Simulation summary

HgBe3Te4 (C2), (30-2) surface by r2SCAN -> surface energy 0.33 J m-2
monoclinic Be3TeSe2 (Cc, No. 9) by G0W0 with spin-orbit coupling -> computed band gap 3.50 eV
beta′-MoO3 by r2SCAN+U -> D_calc 4.47 g/cm³, energy above the convex hull of competing phases -37 meV/atom; vs lab value: MoO3 (rhombic, Pnma): density = 4.7 g/cm³
trigonal Sn3Te2Se (01-11) (P3m1, No. 156) by r2SCAN+rVV10 -> surface energy 0.38 J m-2
monoclinic Ba2PbSbO6 (101) (C2/m, No. 12) by r2SCAN -> surface energy 0.54 J m-2
rhombohedral Li2Cu5S5 (R3m, No. 160) by r2SCAN -> magnetic moment per atom 0.00 μB/atom
orthorhombic ScAlO3 (Pna21, No. 33) by Boltzmann equation in the hybrid HSE06 -> off-diagonal share of the lattice thermal conductivity at room temperature in an HSE06 BTE calculation 17.97 %, κL anisotropy (max/min) at room temperature from the HSE06 phonon BTE 1.49, κL along the lowest-κ direction at room temperature (HSE06, BTE) 4.13 W m-1 K-1, average phonon linewidth-to-frequency ratio at room temperature from the Boltzmann transport equation with HSE06 1.60 %, HSE06-BTE ⟨κl⟩ at room temperature 4.94 W m-1 K-1, directionally averaged HSE06 κL at room temperature with 20 nm grains 2.8 W m-1 K-1
Cu2TiSe3 (Pmmn), temperature: 600, bands: hse06, carriers: holes, doping: 19 by AMSET without the carriers' screening of phonons (r2SCAN's bands fitted to HSE06's, with spin-orbit coupling) -> Seebeck coefficient calculated with AMSET at 600 K and a hole concentration of 10¹⁹ cm⁻³ 466 μV/K